We ran r2SCAN+rVV10 on BiZn7O3F13 in P21/m and found that its shear modulus G is 39 GPa and its Young modulus is 106 GPa.
When Ti₃Te₇ in Pmmn is calculated with r2SCAN+D4, the shear modulus G is 18 GPa and the Young modulus is 43 GPa.
When Ga₅Cu₅O₁₀N₂ in P2/m is calculated with r2SCAN+U+rVV10, the shear modulus G is 21 GPa and the Young modulus is 56 GPa.
We ran r²SCAN on KTlBa5Nb8O26 in C2/m and found that its shear modulus G is 34 GPa and its Young modulus is 85 GPa.
When Ti3CoNi2Ga3 in P-6 is calculated with r²SCAN, the shear modulus G is 93 GPa and the Young modulus is 233 GPa.
We ran r²SCAN on CeTh6ZrO16 in R-3m and found that its shear modulus G is 92 GPa and its Young modulus is 239 GPa.
We ran r²SCAN on ordered Ba₀.₅Sr₂.₅VO₈As in P1̄ and found that its shear modulus G is 41 GPa and its Young modulus is 105 GPa.
When Fe₂ZrSi₂ in I4/mmm is calculated with r²SCAN, the shear modulus G is 82 GPa and the Young modulus is 210 GPa.
When Ir₃BaO₆ in Cmcm is calculated with r²SCAN, the shear modulus G is 46 GPa and the Young modulus is 121 GPa.
We ran r²SCAN on HfSc₂N₃ in Immm and found that its shear modulus G is 184 GPa and its Young modulus is 439 GPa.
We ran r²SCAN on Ta₂₆C₂₇ in Fm3̄m and found that its shear modulus G is 219 GPa and its Young modulus is 536 GPa.
We ran r2SCAN+rVV10 on ordered Hg₀.₅Zn₀.₅Te in I4̄2d and found that its shear modulus G is 19 GPa and its Young modulus is 49 GPa.